DFT results

HSE06 run on Cs₄RuO₄ in I4/m, No. 87 (remark: not the ground state) finished: V/N = 25.2 Å³ per atom
r²SCAN run on GeSi5 in P2/c, neutral Si vacancy (site 2 of 3), 48-atom cell finished: average nearest-neighbor outward relaxation at the defect site = -0.292 Å, greatest distance moved by any host atom = 0.424 Å
MACE-MPA-0 (machine-learned potential) run on MgAg₂TiSe₄ in I-4, No. 82 finished: C44 = 15.39 GPa, isotropic Poisson ratio (VRH) = 0.371, polycrystalline P-wave velocity = 3.433 km s⁻¹, v_t (polycrystal) = 1.554 km s⁻¹, Θ_D (elastic) = 173.4 K
PBEsol run on VGeO₄ in I4₁md, No. 109 finished: E_f = -2.07 eV atom⁻¹
HISS run on LaScGa2 in Fm-3m, (110) surface, 12.5 Å film finished: N(E) within ~0.2 eV of E_F = 0.448 states/eV per atom
TPSS run on Sc₄SbS₂ in Cmcm, No. 63 finished: N(E) within ~0.4 eV of E_F = 0.589 states/eV per atom
PBEsol run on CsScS₂ in R-3m, No. 166, neutral interstitial Sc, periodic cell with 28 atoms (remark: doubtful: the moment doesn't fit the electron count, so bands are partly filled on this k-mesh) finished: net spin magnetization integrated over the cell = 1.222 μB, largest local spin magnetic moment μ_spin = 0.245 μB
PBEsol run on SrV₂MoO₈ in C2/m, No. 12 finished: a = 9.580 Å, unit-cell parameter b = 5.524 Å, c-axis lattice parameter = 6.698 Å, density = 3.874 g/cm³, average nearest-neighbor distance = 1.806 Å, average distance between Sr and its 6 nearest neighbours = 2.637 Å
LAK run on Sb₂Si₃S₉ in P6₃/m, No. 176 (remark: doubtful: it includes the strain energy of another functional's geometry) finished: E_f = -0.54 eV atom⁻¹
vdW-DF-cx run on CsK2HSe2O8 in Cm (remark: doubtful: the cell and its end members may not have kept one structure) finished: alloy formation enthalpy from the C2/m parent compounds Cs₃HSe₂O₈ and K₃HSe₂O₈ = 10.53 meV per atom
HSE03 run on Ga5Al3P5As3 in Pm finished: computed largest spacing between adjacent energy levels near the Fermi level = 0.997 eV, computed HOMO-LUMO energy gap ΔE_HL = 0.997 eV
LDA run on BaSrSi(100) slab in Pnma, No. 62, 16.8 Å slab finished: valence band maximum below the vacuum level = 0.78 eV